Computed values

Compound & Space group & Functional & Volume-normalized absorption cross section of a small nanosphere in water (400–700 nm) [μm²/μm³] & Volume-normalized absorption cross section of a small nanosphere in water (700–1350 nm) [μm²/μm³] \\
\hline
Ti3AsN & Cmcm & r2SCAN meta-GGA & 17 & 4.6 \\